First-principles data

compound  space group  system  functional  remark  result
BaZn3Al4  P4/mmm  Ge substituting for Al, 1 in 16  r2SCAN+D3(BJ)-ATM+SOC  -  N(E) within ~0.4 eV of E_F 0.312 states/eV per atom
Ge4 Mo2 Si4 Ta1 W1  Imm2  -  r2SCAN meta-GGA  -  mean separation ⟨d⟩ between tantalum and its 10 closest neighbors 2.686 angstrom
Y8FeGa2  C2/m  (110) surface, 9.5 Å film  DFT (PBEsol)  -  work function 3.23 eV
O8 Ti1 V1 W2  Imm2  neutral oxygen self-interstitial (O_{i}), 36-site supercell  DFT (PBEsol)  doubtful: the cell isn't fully relaxed  N(E) within ~0.4 eV of E_F 0.437 states/eV per atom; spin polarisation of the electronic states near the Fermi level 14.04 %; total magnetization of the cell 3.427 μB; largest atomic spin magnetic moment 1.183 μB